beta-Ga2O3 [C2/m], Be on Ga's site, charge 0, at a 4-fold site of Ga, Cs symmetry by r²SCAN => mean Be–O distance (defect Be to 3 O neighbours) 1.636 Å, total spin magnetic moment 1 μB